## Y3Au2Al intermetallic (space group No. 123), neutral B interstitial (B_i), simulation box of 24 atoms
TM results
average DOS within approximately ±0.4 eV of the Fermi level: 0.592 states/eV per atom

## hafnium silicide (Hf5Si3) (space group No. 193), Fe at the Si position (FeSi), 5.56% Fe substitution
DFT (LDA) results
average DOS within approximately ±0.4 eV of the Fermi level: 0.594 states/eV per atom
net spin magnetic moment per cell: 0.069 μB
largest local spin magnetic moment μ_spin: 0.058 μB

## HfZnAl2 intermetallic (space group No. 123), Cu at the Zn position (CuZn), 1 out of 8
r²SCAN+SOC results
average DOS within approximately ±0.4 eV of the Fermi level: 0.248 states/eV per atom

## barium zinc silicide (BaZnSi) (space group No. 194), Ga at the Si position (GaSi), 25% Ga substitution
v2-sregTM results
average DOS within approximately ±0.4 eV of the Fermi level: 0.510 states/eV per atom